Calculated properties

Within DFT-PBE, an isolated sheet of MoSeS (remark: doubtful: the cell and its end members may not have kept one structure) is found to have an E$_{mix}$ (reference: MoS$_2$ and MoSe$_2$ sheets of the same type) of -1.184 meV atom⁻¹.